First-principles data

HISS predicts that complex of one oxygen vacancy and 2 hydrogen atoms near the a-Al$_2$O$_3$/a-SiO$_2$ interface (distance from interface 1 into the amorphous Al$_2$O$_3$: 1.2 Å) (remark: one site in one model; a nearby site is lower; a lower state of another sort isn't counted; the same calculation in HSE06 missed its lab check) has a thermodynamic transition level ε(+2/0) relative to the valence band maximum of amorphous Al$_2$O$_3$ of 3.95 eV.